First-principles data

| formula | space group | case | method | remark | result | measured |
|---|---|---|---|---|---|---|
| orthorhombic tridymite (SiO2) | C2221 | +2% biaxial strain in the (100) plane, other dimensions held | PBEsol | - | E_strain 3.644 meV/atom; average in-plane stress (tensile positive) 1.889 GPa | - |
| InGa5P6 | P3m1 | - | BLYP+D3 | doubtful: it includes the strain energy of another functional's geometry | formation energy per atom -0.43 eV per atom | - |
| RbLiCaTe2 | I-4m2 | - | optPBE-vdW | - | theoretical band-gap energy 2.39 eV | - |
| Ta2PtGa3 | R-3m | on the lattice of Ta2PtCu3 | r2SCAN | - | average nearest-neighbor distance ⟨dNN⟩ 2.589 Å; Ga-site bond length averaged over the 6 nearest neighbours 2.458 Å | - |
| CsHI2 | C2/c | - | HSE06 | - | theoretical minimum direct band gap 5.100 eV | - |
| La2Zn3Ge | Pmm2 | - | AM05 | - | electronic DOS in a window of about ±0.2 eV centered on the Fermi energy 0.915 states/eV per atom | - |
| In3GaTe2SeS | Cm | applied [001]–[010] shear of +6.75% | PET-OMAD-S+D3(BJ) (machine-learned potential) | - | lowest Γ-point phonon frequency excluding acoustic modes (imaginary reported as negative) 29.55 cm-1 | - |
| Nb3Rh | Fm-3m | - | PBEsol+SOC | - | theoretical band-gap energy 0.00 eV | Nb3Rh (A15, Pm-3n): band gap = 0 eV (a metal, no gap) |